formula  case  method  remark  energy cost of removing a neutral H2O group with both fragment and surface held rigid [eV]
HfO2(-111) in its monoclinic phase, terminated by 2.3 terminal and 2.3 bridging OH per square nanometre, with HCl then added at 0.8 per square nanometre  recoil ejection of H2O from the surface, surface-normal impulse toward the vacuum on all of H2O, linked to the slab by 1 O–Hf bond, its O located 0.59 Å below the uppermost atom, 1.31 nm² cell at 0 K  r2SCAN+rVV10 on r2SCAN geometries  not checked against measurements  1.96